DFT results

Crystal  Space group  Theory  Theoretical smallest direct gap [eV]
Bi2 Cl2 O1 Se1  No. 115  PBE0@PBE  2.859